Simulation summary

Br1 Fe2 O1 (P4/mmm) (transition: Néel) was studied in PBE force theorem, where its Curie-Weiss temperature by the force theorem equals 428 K, its magnon bandwidth by the force theorem equals 186 meV and its magnon speed by the force theorem equals 18.9 km/s.

Within PBE force theorem, Co6Zn (R-3) (transition: Curie) is found to have a Curie-Weiss temperature by the force theorem of 1347 K, a magnon bandwidth by the force theorem of 635 meV and a spin-wave stiffness by the force theorem of 580 meV Å².

Cl2 Cs1 F1 V1 (Cmcm) (transition: Néel) was studied in PBE force theorem, where its Curie-Weiss temperature by the force theorem equals -462 K, its magnon bandwidth by the force theorem equals 117 meV and its magnon speed by the force theorem equals 52.0 km/s.

Sr$_{2}$CrOsO$_{6}$ (strontium chromium osmium oxide) (I4/m) (transition: Curie) was studied in PBE force theorem, where its Curie-Weiss temperature by the force theorem equals -662 K.